{"formula": "Ce2GdRb5S8", "sg": "#12", "xc": "r2SCAN+rVV10", "bulk modulus [GPa]": 38}
{"formula": "TiGeF6", "sg": "R3", "xc": "DFT (r2SCAN)", "bulk modulus [GPa]": 11}
{"formula": "Hf29N18O32Ti", "sg": "#8", "xc": "DFT (r2SCAN)", "bulk modulus [GPa]": 197}
{"formula": "ordered Cd0.75Zn0.25O", "sg": "#155", "xc": "r2SCAN+rVV10", "bulk modulus [GPa]": 94}